Computed values

DFT-r2SCAN gives As1 Cr1 (space group No. 194) a unscreened plasma energy of free electrons of 3.05 eV, a least unscreened plasma energy over polarisations of 2.75 eV, a lowest plasmon of 20.15 eV, a sunlight absorbed by an opaque piece of 54 %, a daylight through a 10 nm film of 30 % and a width of hyperbolic range of 0.00 eV.

DFT-r2SCAN predicts that Au1 Co4 Sc5 (space group No. 123) has a volume of 16 Å³ per atom.

DFT-r2SCAN gives Mg2 Pt3 Sr1 (space group No. 191) a bulk modulus of 104 GPa.

r²SCAN+U gives F4 Ni1 Ra1 (space group No. 36) an energy above hull of 4 meV/atom, a density of 6.68 g/cm³ and a formation energy with spin-orbit coupling of -3.226 eV/atom.

DFT-r2SCAN gives Au2 Cu1 La8 (space group No. 12) a width of hyperbolic range of 0.00 eV and a mean interband ε2 from 800 to 2500 nm of 53.

r²SCAN+rVV10 gives Tl2BaTiS4 (space group Pmn21) a nearest neighbours (Ti–S) of 2.27 Å, a nearest neighbours (Tl–S) of 2.81 Å and a nearest neighbours (Ba–S) of 3.06 Å.

r²SCAN+rVV10 gives Ag1 Cd1 Sb1 (space group No. 216) a states at the Fermi level per eV per atom of its element (Ag 4d) of 0.076, a states at the Fermi level per eV per atom of its element (Cd 4d) of 0.005, a states at the Fermi level per eV per atom of its element (Sb 5s) of 0.022 and a states at the Fermi level per eV per atom of its element (Sb 5p) of 0.51.

DFT-r2SCAN gives Hf2 Ir1 Zr1 (space group No. 63) a plasma frequency of 3.56 eV, a rms Fermi velocity of 2.83 ×10⁵ m/s, a resistivity times mean free path of 12.1 ×10⁻¹⁶ Ω m², a lowest plasma frequency of 2.42 eV, a highest plasma frequency of 4.77 eV and a resistivity times mean free path along best axis of 7.12 ×10⁻¹⁶ Ω m².

DFT-r2SCAN predicts that Al1 Cr2 Fe1 (space group No. 216) has a mean spins with what they induce (Fe) of 0.69 μB.

DFT-r2SCAN gives In3 Sr3 Zn2 (space group No. 63) a colour CIELAB (L*) of 80, a colour CIELAB (a*) of -1, a colour CIELAB (b*) of 6 and a colour CIELAB (C*) of 6.

DFT-r2SCAN gives Co1 Sc2 Si2 (space group No. 12) a bulk modulus of 121 GPa.

DFT-r2SCAN predicts that Ba1 Ca1 Pt1 Sr2 (space group No. 123) has a colour CIELAB (L*) of 76, a colour CIELAB (a*) of -8, a colour CIELAB (b*) of 8 and a colour CIELAB (C*) of 11.

r²SCAN+U predicts that NiV3O8 (space group P1) has a bulk over shear modulus of 2.40, a longitudinal sound speed of 7.50 km/s, a transverse sound speed of 3.88 km/s, a mean sound speed of 4.35 km/s, a Debye temperature of 575 K and a minimum lattice thermal conductivity of 1.7 W/(m K).

DFT-r2SCAN gives Cu2 Mg1 Sr2 (space group No. 71) a width of hyperbolic range of 0.00 eV and a mean interband ε2 from 800 to 2500 nm of 35.

r²SCAN+rVV10 shifted to the HSE06 gap predicts that C$_8$H$_8$Cl$_2$N$_2$ (space group No. 14) has a refractive index at 589 nm (perpendicular to the bc plane) of 1.62, a refractive index at 589 nm (along c) of 1.89 and a refractive index at 589 nm (along b) of 2.00.

DFT-r2SCAN gives Co3 Cu1 Ga4 (space group No. 123) a states at the Fermi level of 0.30 per eV per atom.

DFT-r2SCAN gives Ca2 Co1 N2 Ni1 (space group No. 136) a quadrupole coupling size (Ni) of 12.2 MHz, a highest NQR line (Ni) of 6.23 MHz, a field gradient Vzz (Co) of 1.33 ×10²¹ V/m², a field gradient's asymmetry (Co) of 0.13, a quadrupole coupling size (Co) of 13.5 MHz and a highest NQR line (Co) of 2.90 MHz.

DFT-HSE06 gives MgNiSi (space group P4/nmm) a theoretical band gap of 0.0 eV.

DFT-r2SCAN gives the 197Au Mössbauer parameters of Au1 Cs2 F6 K1 (space group No. 225) a quadrupole splitting (Au) of 0.00 mm/s.

DFT-r2SCAN predicts that the 193Ir Mössbauer parameters of Al2 Cu1 Ir2 Mn1 Ti2 (space group No. 115) has a mean isomer shift against Ir metal of 1.22 mm/s.

DFT-r2SCAN predicts that Pd3Cu2Si (space group Cmmm) has an absorption of a small sphere in water (400 to 700 nm) of 23 μm²/μm³ and an absorption of a small sphere in water (700 to 1350 nm) of 5.3 μm²/μm³.

DFT-r2SCAN gives Mg3Zr5 (space group Cmmm) a resistivity times mean free path along worst axis of 24.5 ×10⁻¹⁶ Ω m².

DFT-r2SCAN predicts that LiLaPt2Ge2 (space group P-3m1) has a nearest neighbours (Pt–Ge) of 2.52 Å, a nearest neighbours (Li–Pt) of 2.67 Å and a nearest neighbours (La–Ge) of 3.16 Å.

DFT-r2SCAN gives O2 Sc1 Sn1 (space group No. 166) a states at Fermi level with spin-orbit coupling of 0.10 per eV per atom.

r²SCAN shifted to the HSE06 gap + spin-orbit coupling predicts that Cd2 Hg1 Te3 (space group No. 9) has a refractive index at 589 nm (along a) of 3.07, a refractive index at 589 nm (along b) of 3.21 and a refractive index at 589 nm (perpendicular to the ab plane) of 3.26.

DFT-r2SCAN predicts that Ge3 Sr1 Ti1 (space group No. 194) has a states at the Fermi level per eV per atom of its element (Sr 4d) of 0.13, a states at the Fermi level per eV per atom of its element (Ti 3d) of 1.18, a states at the Fermi level per eV per atom of its element (Ge 4s) of 0.008 and a states at the Fermi level per eV per atom of its element (Ge 4p) of 0.29.

r²SCAN shifted to the HSE06 gap gives β-LaB$_5$O$_9$ a refractive index at long wavelengths of 1.66, an electronic permittivity of 2.77, a refractive index at 589 nm of 1.68, a birefringence at long wavelengths of 0.021, a birefringence at 589 nm of 0.022 and a Abbe number of 85.

DFT-r2SCAN predicts that Fe2 Mn1 (space group No. 139) has a formation energy of 0.1 eV per atom.

DFT-r2SCAN gives Al2 Au1 Ni1 (space group No. 123) a width of hyperbolic range of 0.00 eV and a mean interband ε2 from 800 to 2500 nm of 17.

r²SCAN+rVV10 gives As1 Bi2 Ca6 P1 (space group No. 14) an electron effective mass of 0.26 electron masses.

r²SCAN+rVV10 predicts that Au1 Cs1 S2 Se1 (space group No. 15) has a hole mass (at 19° from the normal to the bc plane) of 1.1 m_e, a hole mass (along b) of 2.3 m_e and a hole mass (at 19° from c) of 2.8 m_e.

r²SCAN shifted to the HSE06 gap gives Hf1 S1 (space group No. 109) a refractive index at long wavelengths of 5.20, an electronic permittivity of 27.0, a refractive index at 589 nm of 3.44, a birefringence at long wavelengths of 0.958, a birefringence at 589 nm of 0.388 and an onset of direct absorption at 1 per μm of 0.44 eV.